Sn2O3 (R-3)
functional: GGA-PBEsol
static relative permittivity: 10

Tl3NbO4 (Imm2, orthorhombic), at 4 GPa
functional: GGA-PBEsol
static relative permittivity: 18

BeZnTe2 (Pmn21, orthorhombic)
functional: GGA-PBEsol
static relative permittivity: 10

K2NaIrH6 (Fm-3m, cubic)
functional: r²SCAN
static relative permittivity: 8

Li2SrSnTeSe3 (Cm)
functional: r²SCAN
static relative permittivity: 11

BSb (P63mc, hexagonal)
functional: r²SCAN
remark: doubtful
static relative permittivity: 11

BiO2 (C2/c), +2% uniaxial strain along [001]
functional: r²SCAN
static relative permittivity: 25

ordered Al0.5Ga0.5SbO4 (P2, monoclinic), -1% biaxial strain in the (001) plane
functional: r²SCAN
static relative permittivity: 11

Cs2Li4BiSb (Pmm2, orthorhombic)
functional: r2SCAN+D3(BJ)
remark: doubtful
static relative permittivity: 10

Sr2AsCl (R-3m, rhombohedral)
functional: r²SCAN
static relative permittivity: 13

K2Au2SeS (Pmc21)
functional: r²SCAN
static relative permittivity: 7

ordered Cd0.25Zn0.75Se0.25Te0.75 (R3m, rhombohedral), at 2 GPa
functional: GGA-PBEsol
remark: doubtful
static relative permittivity: 11

SrAg2SiS4 (I222, orthorhombic)
functional: r²SCAN
static relative permittivity: 12

Mg2GeO4 (Imma), at 8 GPa
functional: GGA-PBEsol
static relative permittivity: 8

Ca2Al2O5 (Ima2, orthorhombic)
functional: GGA-PBEsol
static relative permittivity: 12

Lu2TaNbO8 (P2)
functional: r²SCAN
static relative permittivity: 18